Simulation summary

ligand-exchange pathway from AlHCl₂ + BH₃ to AlH₂Cl + BH₂Cl in the gas phase; ωB97X-D3(BJ); ΔS of reaction at 1 bar and 298 K: 10.8 J/(mol K); zero-point energy correction to the reaction enthalpy: -1.2 kJ mol⁻¹